Computed values

Calculations on ruthenium replacing aluminum (RuAl) in Cr3Si-type Mo3Al (1-in-8 replacement) with DFT-PBE yield a density of states within about 0.4 eV of the Fermi energy of 0.624 states/eV per atom.
With HSE06@PBE, we obtain for Cd4Hg2S3Se3 [P1] a calculated maximum gap around the Fermi energy of 1.043 eV and a calculated HOMO-LUMO gap of 1.043 eV.
With DFT-PBE, we obtain for a neutral tungsten-site vacancy (VW) in ordered W0.5Mo0.5N [P-6m2] (36-atom simulation cell) a density of states within about 0.4 eV of the Fermi energy of 0.469 states/eV per atom.
With HSE06@PBE, we obtain for a (110)-oriented film of PbSnTe2 (roughly 10 Å in thickness, a {100} face of the cubic parent, outermost tin substituted with germanium) a VBM depth below vacuum of 4.64 eV.
Calculations on Al2O3(11-20) surface [R3m] (6.1 Å thin film) with DFT-PBE yield a VBM depth below vacuum of 6.64 eV.
With r²SCAN+rVV10, we obtain for the (010) surface of Nb2Cr2CN [P21/m] (4.6 Å film) (remark: doubtful) a net magnetic moment μ of 0.38 μB/atom.
Calculations on a sheet of Hf2ZrPtS8 with DFT (r2SCAN) yield a VBM depth below vacuum of 6.52 eV.
With HSE06@PBE, we obtain for the (0001) surface of β-Ge3N4 [P63/m] (4.7 Å film) an electron affinity χ of 5.68 eV.
With PET-OMat-S (machine-learned potential), we obtain for Co2Cu [P2/m] a G_VRH of 71.99 GPa, a Hill Young's modulus E_H of 190.3 GPa, a polycrystalline Poisson's ratio ν (Hill average) of 0.321, an isotropic aggregate V_P of 5.523 km/s, a transverse wave speed c_T in a polycrystalline solid of 2.833 km/s and a θ_D from elastic constants of 422.3 K.
Calculations on the (100) surface of Hg5Se2Te3 [Imm2] (9.2 Å film) with DFT-PBE yield a surface energy of 0.10 J m⁻².
Calculations on oxygen replacing nitrogen (ON) (next to 2 In and 4 Sc) in ordered Sc0.5In0.5N [P4/mmm] (1-in-16 replacement) with DFT-PBEsol (remark: doubtful) yield a net spin magnetic moment per cell of 0.256 Bohr magnetons and a max. atomic spin moment m_s of 0.020 Bohr magnetons.
Calculations on a two-dimensional (2D) nanosheet of rhombohedral BN (2-layer stack) with rVV10 yield a hole conductivity effective mass (directional harmonic mean) of 1.290 m_0.
With DFT (LDA), we obtain for a (001)-oriented film of CuAl5 (roughly 13 Å in thickness, a {111} face of the cubic parent, outermost aluminum substituted with magnesium) a calculated E_g of 0.00 eV.
With DFT-PBEsol, we obtain for PaBr4(101) surface [I41/amd] (11.8 Å thin film) (remark: doubtful: the cells may differ in a second way, such as a distortion that only some of them made, so their differences needn't come from the stated change) a z_max − z_min of the slab's atomic positions of 13.73 Å.
Calculations on MoRu2Al(110) surface [Fm-3m] (4.3 Å thin film) with DFT-PBEsol yield a mean distance to the closest neighbouring atom of 2.473 Å, a z_max − z_min of the slab's atomic positions of 2.511 Å and a shortest nearest-neighbor distance of 2.414 Å.
Calculations on L12 PtFe3(111) surface [Pm-3m] (6.5 Å thin film) with DFT-PBE yield a net magnetic moment μ of 2.27 μB/atom.
Calculations on Ta4SiC3 [Pm-3m] with DFT-PBE yield an average volume per atom of 12.7 Å^3/atom.
Calculations on a (001)-oriented film of MoPt2 (with a thickness of about 12 Å) with DFT-PBE yield a density of states within about 0.2 eV of the Fermi energy of 0.850 states/eV per atom.
With HSE06@PBE, we obtain for a two-dimensional (2D) nanosheet of 4H-SnS2 [P63mc] (3-layer stack) a VBM depth below vacuum of 7.22 eV. Experiment gives SnS2 (P-3m1) an ionisation energy of 6.44 eV (single crystal, 300 K, slight surface contamination, possible band bending, XPS).
Calculations on zincblende ZnS [F-43m] with PET-MAD-S 1.6 (machine-learned potential) yield a ΔE_f of -1.03 eV/atom. In experiments on ZnS (F-43m), the formation enthalpy is -49.2 kcal/mol (zinc blende, 298 K).
With DFT (LDA), we obtain for a sheet of Zr2PtSe2S4 a calculated E_g of 1.06 eV.
Calculations on Bi2Se3(100) surface [Pnma] (5.8 Å thin film) with r²SCAN+rVV10 yield a VBM depth below vacuum of 5.65 eV.
With DFT (r2SCAN), we obtain for ordered Sc0.75Ga0.25N [C2/m] an average electron effective mass of 0.36 m_0.
With DFT (LDA), we obtain for a (001) film of HfC (about 12 Å thick, with Nb for the outermost Hf) a density of states within about 0.2 eV of the Fermi energy of 0.164 states/eV per atom.